[DFT-PBEsol] Lu5Co3 (space group P4/ncc): G-modulus = 30 GPa, Young's modulus of elasticity = 80 GPa
[the Wannier-Mott model (on r2SCAN's masses and permittivity)] MgZnAl2Sb2Te2 (space group Pmn2_1) (remark: by the Wannier-Mott model): calculated electron–hole binding energy counted in the optical gap E_opt = 0.03 eV
[r2SCAN+U+rVV10] CuMg3O4 (space group I41/acd): E_f = -2.47 eV/atom
[DFT-r2SCAN] SrCo2Al9 (space group Cmc2_1), (001) slab, non-spin-polarized: surface energy = 0.89 J/m2
[DFT-r2SCAN] BaPd2Sb2 (space group P4/nmm), (112) surface: surface energy = 0.63 J/m2
[r2SCAN+rVV10] GaAlN2 (space group Pna21): E_f = -1.19 eV/atom
[DFT-r2SCAN] ZnPt3O7 (space group R-3), (0001) slab: ionization potential (IP) = 6.72 eV
[DFT-r2SCAN] Ta4CN3 (space group P-6m2): root-mean-square Fermi speed ⟨v_F²⟩^(1/2) = 3.77 10⁵ m/s, unscreened plasma frequency along a = 4.35 eV, b-axis plasma frequency = 4.35 eV, plasma frequency along the c axis = 2.84 eV